{"compound": "Au₃Ag₇", "space_group": "C2/m, #12", "method": "PBEsol", "density of states within about 0.2 eV of the Fermi energy [states/eV per atom]": 0.273, "G_Hill [GPa]": 34.88, "aggregate Young's modulus Y (VRH) [GPa]": 96.34, "Poisson's ratio (Voigt–Reuss–Hill average)": 0.381, "polycrystalline longitudinal sound velocity [km s⁻¹]": 3.685, "vt (polycrystal) [km s⁻¹]": 1.616}
{"compound": "Ge13C", "space_group": "I-4m2", "system": "Sb substituting for Ge (site 4 of 7), 1 in 26", "method": "N12", "density of states within about 0.4 eV of the Fermi energy [states/eV per atom]": 0.163}
{"compound": "SrCu₂In₅", "space_group": "C2/m, #12", "system": "(010) surface plane, 7.8 Å thick", "method": "r2SCAN+SOC", "density of states within about 0.2 eV of the Fermi energy [states/eV per atom]": 0.468}
{"compound": "ordered PbS₀.₇₅Se₀.₂₅", "space_group": "P1̄, #2", "method": "HSE06", "calculated max. energy gap near EF [eV]": 0.828, "calculated E_gap (HOMO-LUMO) [eV]": 0.828}
{"compound": "TiVInC", "space_group": "P3̄m1, #164", "system": "neutral missing Ti atom (Va_{Ti}), relative to the pure elements, supercell of 32 atoms", "method": "HSE06", "remark": "doubtful: it includes the strain energy of another functional's geometry", "defect formation enthalpy ΔHf [eV]": 5.1}
{"compound": "LiMnPO₅", "space_group": "P1̄, #2", "system": "neutral missing O atom (v_{O}) (site 4 of 5), relative to the pure elements, supercell of 32 atoms", "method": "mBEEF", "remark": "doubtful: it includes the strain energy of another functional's geometry", "defect formation enthalpy ΔHf [eV]": 2.7}
{"compound": "ordered Hf₀.₅Zr₀.₅SSe", "space_group": "C2/m, #12", "system": "two-dimensional crystal, thickness of 2 layers", "method": "optB88-vdW", "remark": "doubtful: the result may have an error that comes from the set-up or the analysis", "me* [m_e]": 0.44}
{"compound": "CrPt₂Al₄", "space_group": "C2/m, #12", "system": "substitutional Ge impurity at the Al site (Ge_{Al}) (11-fold site), 1 out of 24", "method": "MS-B86bl", "density of states within about 0.4 eV of the Fermi energy [states/eV per atom]": 0.189, "spin polarisation in the vicinity of the Fermi level [%]": -0.07, "net magnetic moment of the simulation cell (spin only) [μ_B]": 0.105, "maximum local spin moment [μ_B]": 3.058}
{"compound": "Ba2Sn3PbTe6", "space_group": "Cm", "method": "PBEsol", "hole effective mass (harmonic mean over directions) [m_e]": 0.212, "mixing energy relative to BaPb₂Te₃ and BaSn₂Te₃ in the P3̄m1 structure [meV atom⁻¹]": 0.763}
{"compound": "ordered Cd₀.₇₅Zn₀.₂₅S", "space_group": "R3m, #160", "method": "Stillinger-Weber (force field)", "volume [Å^3/atom]": 23}
{"compound": "ZrCrAlC", "space_group": "P6̄m2, #187", "system": "(112̄0) surface plane, 6.1 Å thick", "method": "MACE-MPA-0 (machine-learned potential)", "surface formation energy [J/m^2]": 1.8}
{"compound": "MnFeAl2", "space_group": "Cmcm", "system": "(110) surface, 12.2 Å film", "method": "PBEsol", "surface formation energy [J/m^2]": 2.0}